Simulation summary

r2SCAN gives a neutral Y antisite on the Bi site in tetragonal Y2Ge2Bi (No. 127) (30 atoms/cell) a density of states within about 0.4 eV of the Fermi level of 0.479 states/eV per atom.
HISS gives orthorhombic Sc4IrAl3 (No. 47) a density of states within about 0.4 eV of the Fermi level of 0.242 states/eV per atom.